DFT results

According to HSE06, Ba$_{2}$O$_{6}$PbZr (space group P4/mmm, No. 123) has a calculated E$_{g}$^dir of 2.796 eV.
At the r2SCAN level, N$_{4}$Nb$_{2}$TaZr (space group P-6m2, No. 187) (-3% uniaxial strain along [0001]) shows a cell volume per atom of 10.8 Å3/atom.
According to MACE-MPA-0 (machine-learned potential), AlAs$_{3}$In$_{3}$P (space group Pm, No. 6) (at 6 GPa) has a cell volume per atom of 25.0 Å3/atom.
According to PBEsol, beta-O$_{2}$Sb (space group C2/c, No. 15) (+1.5% uniaxial strain along [100]) (remark: without LO-TO splitting) has a highest-frequency Γ mode without LO–TO splitting of 756 1/cm.
At the PBE level, SrMg2N2 (space group P-3m1) (-2.4% biaxial strain in the (0001) plane) shows a calculated band gap of 1.74 eV.
At the LDA level, Au$_{3}$In$_{4}$Sn$_{2}$ (space group P-3m1, No. 164) (+2.25% uniaxial strain along [0001], other dimensions held) shows a mean density of states in a window of roughly ±0.2 eV centred on E$_{F}$ of 0.392 states/eV per atom.
According to PBE, TiTa4NbC6 (space group Cm) has a heat of formation of -0.72 eV atom⁻¹.
According to PET-OMAD-S+D3(BJ) (machine-learned potential), K3As (space group P63/mmc) has a c$_{44}$ of 6.00 GPa, a Poisson's ratio ν$_{H}$ in the Hill approximation of 0.268, a longitudinal sound velocity v$_{l}$ (polycrystalline) of 3.390 km/s, a shear sound speed (polycrystalline) of 1.909 km/s and a Θ$_{D}$ (elastic) of 196.0 K.